CuB3S4 [C2/m] | r2SCAN | volume: 14.4 Å³ per atom
ordered AgIn$_{0.5}$Ga$_{0.5}$TeSe [Pc] | strained cells' levels (r2SCAN, without spin-orbit coupling) | holes' deformation potential: 2.7 eV